DFT results

At the r²SCAN+rVV10 level, single H₂O on free-standing 1L h-BN (one molecule) with a 13-atom vacancy of the three hexagons about one B, each of the 9 rim atoms bonded to one H (permeation TS) shows a highest harmonic vibrational frequency of the guest (sheet fixed) of 3896 cm-1, a harmonic vib. freq. of the guest (2nd highest, frozen host) of 3790 cm-1, a 3rd highest harmonic vibrational frequency of the guest (sheet fixed) of 1606 cm-1, a ν_harm of the permeant's 4th highest vibration with the membrane immobilised of 259 cm-1, a ν_harm of the permeant's 5th highest vibration with the membrane immobilised of 185 cm-1 and an imaginary wavenumber of the unstable mode along the path with the membrane kept stationary of 127 cm-1. At the r²SCAN+rVV10 level, one Cl atom on free-standing monolayer h-BN with a four-atom hole (one B and its three neighbours) (at the transition state for passing through) (remark: bonds of the sheet break open; within the noise) shows a frozen-sheet harmonic wavenumber, 3rd highest guest mode, signed (negative for imaginary) of -53 cm-1.